Calculated properties

When w-BN (space group P63mc) is calculated with PET-OMAD-S (machine-learned potential), the average lattice thermal conductivity at room temperature is 684.2 W/(m·K), the lattice contribution to the thermal conductivity normal to the c axis at room temperature is 715.9 W/(m·K), the κph ∥ c at room temperature is 620.8 W/(m·K) and the average κL at room temperature (isotopically pure) is 1191 W/(m·K). Experiment gives BN (h-BN, P63/mmc) a thermal conductivity of 602 W/(m K) (in the basal plane, 298 K, trilayer, uncertainty 247). Experiment gives BN (hexagonal, P63/mmc) a thermal conductivity of 1.7 W/(m K) (polycrystal, along c, 298 K, pyrolytic BN, textured). Experiment gives BN (phase not stated) a thermal conductivity of 60 W/(m K) (ceramic, 298 to 373 K).